First-principles data

We ran r2SCAN on Sr5Pd4 (C2/m) and found that its avg. Bader vol. (Sr) is 23.6 Å³ and its avg. Bader vol. (Pd) is 38.3 Å³.

When PdAg4Au5 (P-1) is calculated with r2SCAN, the avg. Bader vol. (Pd) is 16.4 Å³, the avg. Bader vol. (Ag) is 15.8 Å³ and the avg. Bader vol. (Au) is 18.3 Å³.

When SrLaGe (Pnma) is calculated with r2SCAN, the avg. Bader vol. (Sr) is 22.9 Å³, the avg. Bader vol. (La) is 30.3 Å³ and the avg. Bader vol. (Ge) is 44.1 Å³.

When Hf2V3Ge4 (P21/c) is calculated with r2SCAN, the avg. Bader vol. (Hf) is 14.3 Å³, the avg. Bader vol. (V) is 11.2 Å³ and the avg. Bader vol. (Ge) is 19.4 Å³.

When YMn6Ga6 (Imm2) is calculated with r2SCAN, the avg. Bader vol. (Y) is 15.3 Å³, the avg. Bader vol. (Mn) is 13.7 Å³ and the avg. Bader vol. (Ga) is 17.8 Å³.

When C16H17NO5S (P-1) is calculated with r²SCAN+rVV10, the avg. Bader vol. (C) is 9.5 Å³, the avg. Bader vol. (H) is 6.6 Å³, the avg. Bader vol. (O) is 16.1 Å³, the avg. Bader vol. (N) is 22.5 Å³ and the avg. Bader vol. (S) is 16.1 Å³.

We ran r2SCAN on Ba12Cl5F19 (P-62m) and found that its avg. Bader vol. (Ba) is 23.8 Å³, its avg. Bader vol. (Cl) is 31.4 Å³ and its avg. Bader vol. (F) is 15.2 Å³.

We ran r²SCAN+U+rVV10 on MnVCl6 (P1) and found that its avg. Bader vol. (Mn) is 9.6 Å³, its avg. Bader vol. (V) is 9.2 Å³ and its avg. Bader vol. (Cl) is 27.9 Å³.

When KNaBeH4 (P63) is calculated with r2SCAN, the avg. Bader vol. (K) is 21.9 Å³, the avg. Bader vol. (Na) is 10.3 Å³, the avg. Bader vol. (Be) is 2.3 Å³ and the avg. Bader vol. (H) is 15.0 Å³.

When PdAgSb4 (P21/c) is calculated with r2SCAN, the avg. Bader vol. (Pd) is 20.0 Å³, the avg. Bader vol. (Ag) is 20.5 Å³ and the avg. Bader vol. (Sb) is 26.6 Å³.

When Rb4Ag2BiAs (Amm2) is calculated with r²SCAN+rVV10, the avg. Bader vol. (Rb) is 30.8 Å³, the avg. Bader vol. (Ag) is 33.0 Å³, the avg. Bader vol. (Bi) is 51.8 Å³ and the avg. Bader vol. (As) is 41.5 Å³.

When AuH3SI3 (Pc) is calculated with r²SCAN+rVV10, the avg. Bader vol. (Au) is 22.9 Å³, the avg. Bader vol. (H) is 5.6 Å³, the avg. Bader vol. (S) is 26.1 Å³ and the avg. Bader vol. (I) is 43.8 Å³.